First-principles data

| Crystal | System | Theory | Remark | Result |
|---|---|---|---|---|
| bare Mo(110) | reaction SiH3(NiPr2) → SiH2(NiPr2)* + H* (SiH3(NiPr2) = (diisopropylamino)silane) at a full inhibitor layer of aniline (bound by aniline → C6H6N* + ½ H2; 2.6 per nm²), 1.54 nm² cell | optB88-vdW//r2SCAN+rVV10 | not checked against measurements | transition-state energy relative to the separated reactants 0.71 eV; activation energy from the adsorbed state 1.44 eV |
| bare W(110) surface | reaction [C5H14NSi]* + HfCp2Cl2 → Cl* + [C5H14NSi]Hf(C5H5)2Cl* (HfCp2Cl2 = dichlorobis(cyclopentadienyl)hafnium) at a full inhibitor layer of (dimethylamino)trimethylsilane (bound by SiMe3(NMe2) → SiC5H14N* + ½ H2; 2.0 per nm²), 1.48 nm² surface unit cell | optB88-vdW//r2SCAN+rVV10 | not checked against measurements; the top may be a constrained point on the way into the layer | transition-state energy relative to the separated reactants 0.46 eV; activation energy from the adsorbed state 1.22 eV |
| α-cristobalite SiO2(101) with 4.9 single silanols per nm² | etch step (*O)3SiF + HCl(g) + H2O(g) → (*O)2SiClF + *OH + H2O(g) (HCl breaking the Si-O back bond, with H2O as the proton's relay), 1.63 nm² cell | HSE06-D3(BJ)//r2SCAN+rVV10 with a CCSD(T) cluster correction | r2SCAN+rVV10 missed its lab check on barriers | transition-state energy relative to the separated reactants 0.80 eV; activation energy of the reverse reaction starting from the adsorbed products 0.39 eV |
| Cu2O(100) with a bridging OH density of 5.6 nm⁻², as a model of the native oxide on Cu | reaction O-[C6H11]* + Hf(NMe2)4 → O-Hf(NMe2)3* + [C6H11]NMe2 (Hf(NMe2)4 = tetrakis(dimethylamido)hafnium) at a full inhibitor layer of 3-hexyne (bound by hexyne + H* → C6H11*; 2.8 per nm²), less one molecule per cell,, 1.43 nm² surface unit cell | optB88-vdW//r2SCAN+rVV10 | not checked against measurements; an unconfirmed saddle | transition-state energy relative to the separated reactants 0.63 eV; activation energy from the adsorbed state 1.70 eV |
| amorphous Al2O3 with 7.2×10¹⁴ OH/cm² | reaction AlMe3 → AlMe2* + Me* (AlMe3 = trimethylaluminium), 1.11 nm² surface unit cell | rev-vdW-DF2//r2SCAN+rVV10 | r2SCAN+rVV10 missed its lab check on barriers; one patch of a glass that a learned potential made; other bonds change too; the slab has a lower form | transition-state energy relative to the separated reactants -1.04 eV |
| amorphous Ta2O5 with 4.7×10¹⁴ OH/cm² | reaction O-[C5H13O2Si]* + Hf(NMe2)4 → O-Hf(NMe2)3* + [C5H13O2Si]NMe2 (Hf(NMe2)4 = tetrakis(dimethylamido)hafnium) at a full inhibitor layer of trimethoxy(propyl)silane (bound by Si(nPr)(OMe)3 + H* → SiC5H13O2* + CH4O; 1.6 per nm²), less one molecule per cell,, 1.27 nm² surface unit cell | HSE06-D3(BJ)//r2SCAN+rVV10 | not checked against measurements; from a constrained structure, not a true saddle; one patch of a glass that a learned potential made; other bonds change too; the slab has a lower form | transition-state energy relative to the separated reactants 0.46 eV |
| Si2N2O glass | reaction Si-N + HF → Si-F + H-N of one molecule with one Si-N bond, single representative site, d(Si–N) = 1.75 Å, attacked Si coordination: 1 O + 3 N, leaving N coordination: 3 Si, ∠Si–N–Si = 87° and 134° to the breaking bond | rev-vdW-DF2 on r2SCAN+rVV10 geometries | barely checked against measurements; a learned potential made the glass; other bonds change too; probably about 0.2 eV too low, to judge by coupled cluster on molecules; the highest of 3 saddles | saddle-point energy (isolated molecule + pristine glass taken as zero) 1.55 eV; barrier height from the molecule's lowest-energy configuration adjacent to the bond 2.07 eV |
| amorphous HfO2 with 6.7 OH per nm² | reaction O-H* + HfCp(OMe)3 → O-Hf(OMe)3* + CpH (HfCp(OMe)3 = (cyclopentadienyl)trimethoxohafnium) at a full inhibitor layer of bis(dimethylamino)dimethylsilane (bound by SiMe2(NMe2)2 + H* → SiC4H12N* + C2H7N; 1.7 per nm²), 1.19 nm² cell | r2SCAN+rVV10 | not checked against measurements; one patch of a glass that a learned potential made | transition-state energy relative to the separated reactants 0.11 eV; activation energy from the adsorbed state 0.96 eV; inhibitor-induced shift in transition-state energy (inhibited minus uninhibited surface, each at its best site) 1.77 eV; ΔE_rxn (separated reactants → adsorbed products) -1.78 eV; reaction energy including product desorption, relative to the separated reactants -1.36 eV |
| bare Ru(0001) surface | reaction Ru(EtCp)2 → C14H17Ru* + H* (by C-H scission; Ru(EtCp)2 = bis(ethylcyclopentadienyl)ruthenium) at a full inhibitor layer of C6H6 (bound by C6H6 → C6H6*; 2.5 per nm²), 1.57 nm² surface unit cell | r2SCAN+rVV10 | not checked against measurements; includes a rearrangement of the surface; the inhibitors move aside, over an unknown barrier | transition-state energy relative to the separated reactants 0.97 eV; activation energy from the adsorbed state 1.78 eV; inhibitor-induced shift in transition-state energy (inhibited minus uninhibited surface, each at its best site) 3.26 eV; ΔE_rxn (separated reactants → adsorbed products) 0.22 eV |
| amorphous Si3N4 with 4.3×10¹⁴ cm⁻² NH2 and 4.3×10¹⁴ cm⁻² NH | reaction [C11H19O2]* + Ru(EtCp)2 → EtCp* + [C11H19O2]Ru(EtCp) (Ru(EtCp)2 = bis(ethylcyclopentadienyl)ruthenium) at a full inhibitor layer of 2,2,6,6-tetramethyl-3,5-heptanedione (enol) (bound by Hthd + NH2* → C11H19O2* + NH3; 1.7 per nm²), 1.16 nm² surface unit cell | rev-vdW-DF2//r2SCAN+rVV10 | not checked against measurements; from a constrained structure, not a true saddle; its edge-sharing tetrahedra may be unusually reactive; one patch of a glass that a learned potential made; the slab has a lower form | transition-state energy relative to the separated reactants 9.81 eV; activation energy from the adsorbed state 10.54 eV |
| bare Cu(111) surface | reaction Ru(chd)(CO)3 → Ru(chd)(CO)2* + CO* (Ru(chd)(CO)3 = tricarbonyl(1,3-cyclohexadiene)ruthenium), 0.88 nm² surface unit cell | r2SCAN+rVV10 | this method missed its lab check on barriers | transition-state energy relative to the separated reactants -1.05 eV |
| Si(001)-(2×1) with SB steps having rebonded edges and H passivation away from the reaction site | reaction Si3H8(g) → Si2H5* + SiH3* (dissociative adsorption) at the two atoms of the upper terrace's last dimer (bare Si and bare Si), surface cell area 4.73 nm² | HSE06-D3(BJ)//r2SCAN+rVV10 with a ωB97M-V cluster correction | r2SCAN+rVV10 missed its lab check on barriers | transition-state energy relative to the separated reactants 0.06 eV; activation energy for the back reaction 2.87 eV |
| clean (100)-oriented TiN surface | reaction [C6H6N]* + MoCl5 → Cl* + [C6H6N]MoCl4 at a full inhibitor layer of aniline (bound by aniline → C6H6N* + ½ H2; 4.5 per nm²), 1.78 nm² surface unit cell | rev-vdW-DF2//r2SCAN+rVV10 | not checked against measurements; other bonds change too; the top may be a constrained point on the way into the layer | transition-state energy relative to the separated reactants 1.07 eV |
| Al2SiO5 glass | reaction Al-O + HF → Al-F + H-O of one molecule with one Al-O bond, mean of representative bonds, n = 2 | r2SCAN+rVV10 | barely checked against measurements; a learned potential made the glass; probably about 0.2 eV too low, to judge by coupled cluster on molecules; the search is unsure in glasses with a metal; many such bonds gave no path; the molecule may have easier ways to react; a higher saddle may lie on the way; at some sites a higher saddle may lie on the way | saddle-point energy (isolated molecule + pristine glass taken as zero) 0.90 eV |
| phosphosilicate glass (P/Si molar ratio 0.125, simulated as Si32P4O74) | reaction P=O + NH3 → P(NH2)-OH of one molecule with one P=O bond, mean of representative bonds, n = 3 | rev-vdW-DF2 on r2SCAN+rVV10 geometries | barely checked against measurements; the glass is a bond-switching model; probably about 0.2 eV too low, to judge by coupled cluster on molecules | saddle-point energy (isolated molecule + pristine glass taken as zero) 1.34 eV |
| wurtzite CoO(0001) with 5.7 bridging OH per nm² (a model of native cobalt oxide) | reaction Ru(tmm)(CO)3 → Ru(tmm)(CO)2* + CO (Ru(tmm)(CO)3 = tricarbonyl(trimethylenemethane)ruthenium) at a full inhibitor layer of acetic acid (bound by AcOH + OH* → C2H3O2* + H2O; 5.7 per nm²), less one molecule per cell,, 1.40 nm² surface unit cell | HSE06-D3(BJ)//r2SCAN+rVV10 | not checked against measurements | transition-state energy relative to the separated reactants 1.64 eV; activation energy from the adsorbed state 2.33 eV; inhibitor-induced shift in transition-state energy (inhibited minus uninhibited surface, each at its best site) 0.46 eV; ΔE_rxn (separated reactants → adsorbed products) 1.19 eV; reaction energy including product desorption, relative to the separated reactants 1.20 eV |
| hydroxylated m-ZrO2(-111) with 4.5 bridging OH/nm² | reaction OH* + aniline → NHPh* + H2O, 1.33 nm² surface unit cell | optB88-vdW//r2SCAN+rVV10 | r2SCAN+rVV10 missed its lab check on barriers | transition-state energy relative to the separated reactants -1.12 eV |
| amorphous SiO2 (OH/Si = 1/6, modeled as Si36O75H6) | reaction Si-O + H2O → Si-OH + H-O of one molecule with one Si-O bond, single reaction site picked for a low TS: breaking bond 1.63 Å, first shell of attacked Si 4 O, first shell of leaving O 2 Si, angle at leaving atom 138° | r2SCAN on r2SCAN+rVV10 geometries | barely checked against measurements; the glass is a bond-switching model; probably about 0.2 eV too low, to judge by coupled cluster on molecules | saddle-point energy (isolated molecule + pristine glass taken as zero) 0.48 eV; barrier height from the molecule's lowest-energy configuration adjacent to the bond 0.73 eV |
| amorphous TiO2 with 4.1×10¹⁴ OH/cm² | reaction O-H* + TiCl4 → O-TiCl3* + HCl at a full inhibitor layer of acetic acid (bound by AcOH + OH* → C2H3O2* + H2O; 4.1 per nm²), less one molecule per cell,, 1.46 nm² surface unit cell | HSE06-D3(BJ)//r2SCAN+rVV10 | not checked against measurements; one patch of a glass that a learned potential made | transition-state energy relative to the separated reactants -0.61 eV; activation energy from the adsorbed state 0.36 eV; inhibitor-induced shift in transition-state energy (inhibited minus uninhibited surface, each at its best site) 0.68 eV; ΔE_rxn (separated reactants → adsorbed products) -1.05 eV; reaction energy including product desorption, relative to the separated reactants -0.69 eV |
| bare C54-TiSi2(001) | reaction MoCp2H2 → MoH2(C5H5)* + C5H5* (MoCp2H2 = bis(cyclopentadienyl)dihydridomolybdenum), 1.57 nm² cell | RPBE//r2SCAN+rVV10 | r2SCAN+rVV10 missed its lab check on barriers; a higher saddle may lie on the way; other bonds change too; the slab has a lower form | transition-state energy relative to the separated reactants 0.53 eV |